Formula & System & Functional & Remark & Al 2p3/2 BE shift from Al with 3 bonded F neighbors in AlF₃ vapor [eV] \\
\hline
hydroxylated α-Al₂O₃(0001) surface with 15.3 bridging OH groups per nm² & Al atom (bonded to 3 F, and to O of the surface) of intact adsorbed AlF3, coverage 0.73 per nm² & HSE06 ΔSCF on r²SCAN+rVV10 geometries & not checked against measurements & -4.12 \\